According to DFT-LDA, Ir<sub>2</sub>Si (Fm-3m, no. 225) has a lowest optical phonon at the zone centre (negative if imaginary) of 162.8 cm⁻¹.

According to GGA-PBEsol, ordered Na<sub>0.5</sub>Li<sub>0.5</sub>O (P6<sub>3</sub>/mmc, no. 194) has a lowest optical phonon at the zone centre (negative if imaginary) of 94.41 cm⁻¹, a mean electronic relative permittivity of 2.769 and a long-wavelength refractive index (mean over directions) of 1.664.

At the GGA-PBEsol level, Ti<sub>3</sub>RuZn<sub>4</sub> (P4/mmm, no. 123) shows a lowest optical phonon at the zone centre (negative if imaginary) of 52.43 cm⁻¹.

According to rVV10, BiSbOS2 (P4/nmm) (+3% biaxial strain in the (001) plane, other dimensions held) has a lowest optical phonon at the zone centre (negative if imaginary) of -167.9 cm⁻¹.

According to r²SCAN, TiNiGe (Pnma, no. 62) has a lowest optical phonon at the zone centre (negative if imaginary) of 110.1 cm⁻¹.

At the GGA-PBEsol level, titanium dioxide(B) (C2/m, no. 12) (under +2.25% shear between [001] and [010]) shows a lowest optical phonon at the zone centre (negative if imaginary) of 120.3 cm⁻¹, a mean electronic relative permittivity of 6.077 and a long-wavelength refractive index (mean over directions) of 2.465. Experiment gives unstrained TiO2 (anatase, I41/amd) a refractive index of 2.52. Experiment gives unstrained TiO2 (rutile, P42/mnm) an electronic permittivity of 7 (single crystal, direction not clearly stated).

According to PET-OMat-S (machine-learned potential), Sc<sub>3</sub>TiRh<sub>2</sub> (P4mm, no. 99) has a lowest optical phonon at the zone centre (negative if imaginary) of 78.11 cm⁻¹.

According to GGA-PBEsol, Ti2Pt2NiCuAl2 (P-4m2) (at 10 GPa) has a lowest optical phonon at the zone centre (negative if imaginary) of 32.79 cm⁻¹.

According to r²SCAN, InGa5Bi6 (P3m1) (-2% biaxial strain in the (0001) plane) (remark: doubtful: differences from other cells or methods may come from unequal k-meshes, smearings or other settings) has a lowest optical phonon at the zone centre (negative if imaginary) of 19.62 cm⁻¹.

At the PBE0 level, HgSiF6 (R-3) (on the lattice of HgGeF6) shows a lowest optical phonon at the zone centre (negative if imaginary) of 68.71 cm⁻¹.

At the GGA-PBEsol level, Ge<sub>11</sub>C (P3m1, no. 156) shows a lowest optical phonon at the zone centre (negative if imaginary) of 39.65 cm⁻¹.

At the HSE level, Zr<sub>2</sub>N<sub>2</sub>Te (P6<sub>3</sub>/mmc, no. 194) (-1% isotropic strain within the (0001) plane) shows a lowest optical phonon at the zone centre (negative if imaginary) of 69.41 cm⁻¹.